Computed values

crystal	symmetry	method	remark	mixing enthalpy with respect to P43212 SiO2 and P43212 GeO2 [meV/atom]
ordered Si0.75Ge0.25O2	C2	DFT-HSE06	doubtful: it includes the strain energy of another functional's geometry	7.218